First-principles data

* Ni3Pt3Co, (010)-oriented film, about 7 Å thick (on the ordered crystal's own axes), with Au for the outermost Pt: HSE theoretical bandgap energy 0.00 eV
* tetragonal Zn4Pd5Sc in P4/mmm, (101) surface plane, 9.3 Å film: r²SCAN+SOC work function φ 4.16 eV
* FeCo2 in C2/m, (110) surface, 13.6 Å film: GGA-PBEsol total magnetic moment per atom 2.05 μB/atom
* rhombohedral Ga7Te10 in R32, gold substituting for gallium (site 1 of 3), 1 in 14: AK13 (remark: doubtful) cell spin magnetic moment 0.240 Bohr magnetons, maximum atom-resolved spin moment 0.071 Bohr magnetons